Calculated properties

Task: estimate the MACE-MPA-0+D3(BJ) (machine-learned potential) result for orthorhombic C<sub>2</sub>N<sub>2</sub>Te (space group Cmce, No. 64) (1.5 GPa) (remark: doubtful: it relaxed to a cell whose proportions differ from the given one's by over 8%).
Answer: V/N 23 Å3/atom

Q: What does r2SCAN+D3(BJ) give for trigonal HfTa<sub>2</sub>S<sub>2</sub>Se<sub>4</sub> (space group P3m1, No. 156) (+4.5% (0001) biaxial strain)?
A: The V/N is 25 Å3/atom.